First-principles data

L12 Ni3Fe [Pm-3m], (111) surface, 10.2 Å film by EAM (force field) => surface formation energy 1.74 J/m²